formula, space group, system, functional, result, expt.
BaSr2F6, #71, -, PBE0, ΔHf -4.1 eV/atom, -
Be2SiO4, #65, -, r2SCAN, crystal density 3.58 g cm⁻³; energy above the convex hull of competing phases 444 meV per atom; atomization energy per atom 5.94 eV/atom, "Be2SiO4 (phenakite, R-3): density = 3 g/cm³ (natural, approximate)"
anatase HfO2, -, spin polarisation off, PBE, ΔHf -3.5 eV/atom, "HfO2 (monoclinic, P21/c): formation enthalpy = -1144.7 kJ/mol (298 K)"
Sr3Co2O4Cl2, #139, -, r2SCAN+U, ΔHf -2.3 eV/atom, -
ScNiB4, Cmmm, -, PBE, calculated band gap 0.0 eV, -
CsLaHf2O6, #26, -, r2SCAN, crystal density 8.41 g cm⁻³; energy above the convex hull of competing phases 21 meV per atom; atomization energy per atom 6.91 eV/atom, -
Sc2O2Se, #164, -, r2SCAN, average volume per atom 14 Å^3/atom, -
NaMo2O4, #62, -, r2SCAN+rVV10, average volume per atom 10 Å^3/atom, -